DFT results

According to r2SCAN + T-matrix and Boltzmann transport, a Sn substitutional on Ga (Sn_Ga) in zinc blende GaP (charge state +1, free-carrier scattering neglected) (remark: this method missed its lab check on dopants that give free carriers; the defect's scattering is probably a little low) has a lattice contribution to the thermal conductivity at 300 K with 1 × 10¹⁷ defects per cm³ of 104 W m⁻¹ K⁻¹, a κ_L at 300 K with 1 × 10¹⁸ defects/cm³ of 102 W m⁻¹ K⁻¹, a lattice thermal conductivity at 300 K for a defect concentration of 1 × 10¹⁹ cm⁻³ of 92.2 W m⁻¹ K⁻¹, a κ_L at 300 K with 1 × 10²⁰ defects/cm³ of 58.2 W m⁻¹ K⁻¹ and a κ_L at 300 K with 1 × 10²¹ defects/cm³ of 26.5 W m⁻¹ K⁻¹.

At the HSE06 (partly with r2SCAN force constants) + T-matrix and Boltzmann transport level, a Sb substitutional on Al (Sb_Al) in w-AlN (defect charge -2, conc. 1E20 cm-3, w/o free-carrier scattering, directional avg.) (remark: the same calculation in r2SCAN missed its lab check on dopants that give free carriers; the defect's scattering is probably a little low; from a small supercell, whose images affect the defect strongly) shows a LTC at 300 K with a 20 nm boundary MFP of 23.5 W m⁻¹ K⁻¹, a LTC at 300 K with a 100 nm boundary MFP of 40.4 W m⁻¹ K⁻¹ and a LTC at 300 K with a 1000 nm boundary MFP of 54.0 W m⁻¹ K⁻¹.

According to r2SCAN + T-matrix and Boltzmann transport, the Si vacancy in 3C-SiC (charge state +2, free-carrier scattering neglected) (remark: this method missed its lab check on dopants that give free carriers; the defect's scattering is probably a little low; may not be converged in the phonon mesh; the change in the bonds probably reaches beyond the atoms calculated; rough, as it's largely extrapolated to long waves; rough, as its electronic state depends on the k-points; a lower structure may have been missed; this charge state may not be the stable one) has a κ_L at 300 K with 1 × 10²¹ defects/cm³ of 63.2 W m⁻¹ K⁻¹.

According to r2SCAN + T-matrix and Boltzmann transport, a Ge substitutional on B (Ge_B) in BN (space group F-43m) (q = +1, n_def = 1 × 10²⁰ cm⁻³, no scattering by free carriers) (remark: this method missed its lab check on dopants that give free carriers; the defect's scattering is probably a little low) has a LTC at 300 K with a 20 nm boundary MFP of 56.5 W m⁻¹ K⁻¹, a LTC at 300 K with a 100 nm boundary MFP of 136 W m⁻¹ K⁻¹ and a LTC at 300 K with a 1000 nm boundary MFP of 229 W m⁻¹ K⁻¹.

At the r2SCAN + T-matrix and Boltzmann transport level, the N vacancy in wurtzite GaN (charge state +3, free-carrier scattering neglected, directionally averaged) (remark: this method missed its lab check on dopants that give free carriers; the defect's scattering is probably a little low; a lower structure may have been missed; this charge state may not be the stable one) shows a lattice contribution to the thermal conductivity at 300 K with 1 × 10¹⁷ defects per cm³ of 240 W m⁻¹ K⁻¹, a κ_L at 300 K with 1 × 10¹⁸ defects/cm³ of 233 W m⁻¹ K⁻¹, a lattice thermal conductivity at 300 K for a defect concentration of 1 × 10¹⁹ cm⁻³ of 192 W m⁻¹ K⁻¹, a κ_L at 300 K with 1 × 10²⁰ defects/cm³ of 93.5 W m⁻¹ K⁻¹ and a κ_L at 300 K with 1 × 10²¹ defects/cm³ of 30.2 W m⁻¹ K⁻¹.

At the PBEsol (partly with r2SCAN force constants) + T-matrix and Boltzmann transport level, the O vacancy in monoclinic Ga₂O₃ (threefold-coordinated O site with two tetrahedral Ga neighbors, +2 charge state, free-carrier scattering neglected, defect concentration 1×10²⁰ cm⁻³, lattice parameters b < c < a) (remark: the same calculation in r2SCAN missed its lab check on dopants that give free carriers; the defect's scattering is probably a little low; a lower structure may have been missed; this charge state may not be the stable one) shows an a-axis phonon thermal conductivity at 300 K of 9.92 W m⁻¹ K⁻¹, a b-axis lattice thermal conductivity κ_lat at 300 K of 15.0 W m⁻¹ K⁻¹ and a lattice thermal conductivity perpendicular to the ab plane at 300 K of 12.6 W m⁻¹ K⁻¹.

At the HSE06 (partly with r2SCAN force constants) + T-matrix and Boltzmann transport level, a W substitutional on Ge (W_Ge) in zinc blende GeSi (space group F-43m) (chemically ordered model, uncharged defects at 1E20/cm³, 2 unpaired e⁻ per defect) (remark: the same calculation in r2SCAN missed its lab check; leaves out scattering by the defect's spin or reorientation; from a small supercell, whose images affect the defect strongly; the real, disordered material conducts heat much less well) shows a κ_L (300 K, defect mass perturbation only) of 51.8 W m⁻¹ K⁻¹ and a κ_lat at 300 K with the defect modeled as a pure force-constant perturbation of 65.0 W m⁻¹ K⁻¹.

At the r2SCAN + T-matrix and Boltzmann transport level, a Fe substitutional on In (Fe_In) in GaInZnO₄ (space group R3m) (ordered structural model, uncharged, 5 unpaired electrons per defect, orientation-averaged) (remark: this method missed its lab check; leaves out scattering by the defect's spin or reorientation; the real, disordered material conducts heat much less well) shows a lattice contribution to the thermal conductivity at 300 K with 1 × 10¹⁷ defects per cm³ of 24.8 W m⁻¹ K⁻¹, a κ_L at 300 K with 1 × 10¹⁸ defects/cm³ of 24.7 W m⁻¹ K⁻¹, a lattice thermal conductivity at 300 K for a defect concentration of 1 × 10¹⁹ cm⁻³ of 24.6 W m⁻¹ K⁻¹, a κ_L at 300 K with 1 × 10²⁰ defects/cm³ of 23.5 W m⁻¹ K⁻¹ and a κ_L at 300 K with 1 × 10²¹ defects/cm³ of 18.2 W m⁻¹ K⁻¹.

According to HSE06 (partly with r2SCAN force constants) + T-matrix and Boltzmann transport, a Pb substitutional on Al (Pb_Al) in sapphire (Al₂O₃) (defect charge +1, conc. 1E20 cm-3, w/o free-carrier scattering, directional avg.) (remark: the same calculation in r2SCAN missed its lab check on dopants that give free carriers; may not be converged in the phonon mesh) has a κ_L (300 K, defect mass perturbation only) of 26.2 W m⁻¹ K⁻¹.

According to r2SCAN + T-matrix and Boltzmann transport, a substitutional Li dopant (Li_C) in diamond (C) (charge state 0, 3 unpaired spins, defect concentration 1e20 cm⁻³) (remark: this method missed its lab check; leaves out scattering by the defect's spin or reorientation; rough, as an atom is too loosely held to be harmonic) has a κ_L (300 K, defect mass perturbation only) of 2000 W m⁻¹ K⁻¹ and a κ_lat at 300 K with the defect modeled as a pure force-constant perturbation of 592 W m⁻¹ K⁻¹.

According to r2SCAN + T-matrix and Boltzmann transport, Co on In's site in zinc-blende InP (space group F-43m) (charge -1, 3 unpaired electrons, no free-carrier scattering, 1e20 defects/cm³) (remark: this method missed its lab check on dopants that give free carriers; the defect's scattering is probably a little low; leaves out scattering by the defect's spin or reorientation) has a LTC at 300 K with a 20 nm boundary MFP of 3.93 W m⁻¹ K⁻¹, a LTC at 300 K with a 100 nm boundary MFP of 9.25 W m⁻¹ K⁻¹ and a LTC at 300 K with a 1000 nm boundary MFP of 20.9 W m⁻¹ K⁻¹.

According to r2SCAN + T-matrix and Boltzmann transport, interstitial Mg (Mgᵢ) in Si-I (q = +2, n_def = 1 × 10²⁰ cm⁻³, no scattering by free carriers) (remark: this method missed its lab check on dopants that give free carriers) has a LTC at 300 K with a 20 nm boundary MFP of 13.9 W m⁻¹ K⁻¹, a LTC at 300 K with a 100 nm boundary MFP of 29.8 W m⁻¹ K⁻¹ and a LTC at 300 K with a 1000 nm boundary MFP of 57.8 W m⁻¹ K⁻¹.

At the HSE06 (partly with r2SCAN force constants) + T-matrix and Boltzmann transport level, a Sb substitutional on Ga (Sb_Ga) in cubic GaAs (charge state +1, 1 unpaired electron, free-carrier scattering neglected, defect concentration 1 × 10²⁰ cm⁻³) (remark: the same calculation in r2SCAN missed its lab check on dopants that give free carriers; leaves out scattering by the defect's spin or reorientation; from a small supercell, whose images affect the defect strongly) shows a κ_L (300 K, defect mass perturbation only) of 37.7 W m⁻¹ K⁻¹.

At the HSE06 (partly with r2SCAN force constants) + T-matrix and Boltzmann transport level, interstitial Zn (Znᵢ) in beta-Si₃N₄ (defect charge +2, conc. 1E20 cm-3, w/o free-carrier scattering, directional avg.) (remark: the same calculation in r2SCAN missed its lab check on dopants that give free carriers; the defect's scattering is probably a little low; this method makes the pure crystal's conductivity far too high; rough, as an atom is too loosely held to be harmonic) shows a lattice thermal conductivity κ_L at 300 K with the defect modeled as a massless force-constant perturbation of 147 W m⁻¹ K⁻¹.

At the HSE06 (partly with r2SCAN force constants) + T-matrix and Boltzmann transport level, a Ti substitutional on Mg (Ti_Mg) in MgO (space group Fm-3m) (q = +2, n_def = 1 × 10²⁰ cm⁻³, no scattering by free carriers) (remark: the same calculation in r2SCAN missed its lab check on dopants that give free carriers; the defect's scattering is probably a little low) shows a κ_lat at 300 K with the defect modeled as a pure force-constant perturbation of 46.3 W m⁻¹ K⁻¹.

At the HSE06 (partly with r2SCAN force constants) + T-matrix and Boltzmann transport level, an Al substitutional on Ga (Al_Ga) in zinc blende GaSb (defect conc. 1E20/cm³, charge 0) (remark: the same calculation in r2SCAN missed its lab check) shows a LTC at 300 K with a 20 nm boundary MFP of 4.60 W m⁻¹ K⁻¹, a LTC at 300 K with a 100 nm boundary MFP of 10.8 W m⁻¹ K⁻¹ and a LTC at 300 K with a 1000 nm boundary MFP of 23.0 W m⁻¹ K⁻¹.